Simulation summary

We ran PET-OMAD-S (machine-learned potential) on Al2GaBN4 (Pm) and found that its enthalpy of formation is -1.04 eV per atom.
We ran PET-OMAD-S (machine-learned potential) on VWTiC3 (P3m1) and found that its lowest zone-centre optic mode frequency (negative when imaginary) is 104.2 1/cm.
When SnGaZn2Au4La2 (C222) is calculated with LAK, the average DOS within approximately ±0.2 eV of the Fermi level is 0.515 states/eV per atom.
We ran r²SCAN+SOC on AlMo5 (Cmmm) and found that its calculated electronic band gap is 0.00 eV.
We ran MACE-MPA-0+D3(BJ) (machine-learned potential) on Cs2Rb2K3NaS4 (Fmm2) and found that its volume is 32.6 Å³/atom.
When RuAl2 (Fddd) (+1.5% uniaxial strain along [010]) is calculated with r²SCAN (remark: without LO-TO splitting), the highest phonon wavenumber at q = 0 (without LO–TO splitting) is 478 1/cm.
We ran PET-OMAD-S (machine-learned potential) on ordered In0.4Ga0.2Al0.4As (I-4m2) and found that its volume is 24.9 Å³/atom.
When NbHf3CN3 (P4/mmm) is calculated with r²SCAN, the enthalpy of formation is -1.59 eV per atom.
When AlGa2As3 (I-4m2) is calculated with GGA-PBEsol, the calculated electronic band gap is 0.82 eV.
We ran r²SCAN on Rb2AsOF5 (I4mm) (biaxially strained by +1% in the (110) plane, cell otherwise fixed) and found that its static dielectric constant is 5.1.
We ran r²SCAN on GaAl2PAs2 (P3m1) (+1.2% biaxial strain in the (0001) plane) and found that its lattice parameter a is 4.011 angstrom, its c lattice constant is 9.648 angstrom, its density ρ is 3.761 g cm⁻³, its mean nearest-neighbour distance is 2.424 angstrom, its minimum distance from P to its nearest neighbors is 2.376 angstrom and its distance from P to its farthest first-shell neighbor is 2.426 angstrom.
When ordered K0.5Na0.5MgAs (P4mm) is calculated with GGA-PBEsol, the elastic stiffness constant C33 is 43.35 GPa, the elastic stiffness constant C44 is 9.93 GPa, the Poisson's ratio (Voigt–Reuss–Hill average) is 0.274, the polycrystalline longitudinal sound velocity is 4.254 km s⁻¹, the S-wave velocity of the polycrystalline material is 2.374 km s⁻¹ and the θ_D from the mean sound velocity is 270.1 K.
When HfSiO4 (I41/amd) (biaxially strained by +3% in the (001) plane, cell otherwise fixed) is calculated with r²SCAN, the calculated E_g (direct) is 5.850 eV.
When TiTeHI (R3m) is calculated with PBE0, the calculated E_g (direct) is 2.806 eV.
When In2SrI4 (C2/m) is calculated with mTASK, the hole conductivity effective mass (directional harmonic mean) is 1.045 m0.
When γ-N is calculated with HSE06+BSE, the binding energy of the first direct exciton is 6.074 eV, the lowest bright exciton energy is 7.655 eV and the refractive index at λ = 589 nm from the Bethe–Salpeter equation is 1.404. When N2 (solid) is measured, the refractive index is 1.22 (4 K).
We ran GGA-PBEsol on Ga2Ir6Y3Gd (R3m) and found that its net spin moment is 0.58 μ_B/atom.
When Ba2Mg2O2SeTe (P3m1) is calculated with GGA-PBEsol, the volume is 25.0 Å³/atom.
When BeHf (Cmcm) is calculated with HSE (remark: doubtful: it includes the strain energy of another functional's geometry), the enthalpy of formation is -0.09 eV per atom.
When InCu3 (I4/mmm) is calculated with GGA-PBEsol, the ab-plane ρ × λ is 7.366 10⁻¹⁶ Ω m² and the ρ × λ parallel to the c axis is 7.450 10⁻¹⁶ Ω m².
When AlGa3BAs5 (Imm2) is calculated with r²SCAN, the enthalpy of formation is -0.30 eV per atom.
When CsNiH (Cmcm) (on the lattice of FrNiH) is calculated with LDA, the average DOS within approximately ±0.2 eV of the Fermi level is 0.504 states/eV per atom.
We ran GGA-PBEsol on Be3HgS3Se (R3m) ([11-20] axis strained uniaxially by +2%) (remark: without LO-TO splitting) and found that its highest phonon wavenumber at q = 0 (without LO–TO splitting) is 637 1/cm.
When Cu2AgAsTe4 (I-42m) is calculated with r²SCAN, the volume is 28.0 Å³/atom.
We ran HISS on NbSe2Br2 (C2/m) (at the lattice parameters of NbSe2I2) and found that its calculated E_g (direct) is 2.391 eV.
We ran PET-OMAD-S (machine-learned potential) on Zr4Hf2BC3 (C2) and found that its volume is 15.5 Å³/atom.
When ordered Mg0.25Hg0.75Se0.25Te0.75 (R3m) ((0001) in-plane biaxial strain of -0.8%) is calculated with r²SCAN, the E(ε) − E(0) is 0.991 meV/atom and the avg. in-plane stress (+ = tension) is -0.594 GPa.
We ran LDA on ordered In0.5Al0.25Ga0.25S (I-42m) and found that its volume is 21.5 Å³/atom.
When Na2RbSbSeS3 (Cm) is calculated with HSE, the calculated electronic band gap is 3.16 eV.
When ordered Sc0.5In0.5N (Pmma) is calculated with vdW-DF-cx (remark: doubtful: it includes the strain energy of another functional's geometry), the enthalpy of formation is -1.13 eV per atom.
When Al2CuAg (R3m) is calculated with OFR2, the average DOS within approximately ±0.2 eV of the Fermi level is 0.362 states/eV per atom.
We ran MACE-MPA-0 (machine-learned potential) on Mo3Nb2HfN6 (P312) and found that its lowest zone-centre optic mode frequency (negative when imaginary) is 52.99 1/cm.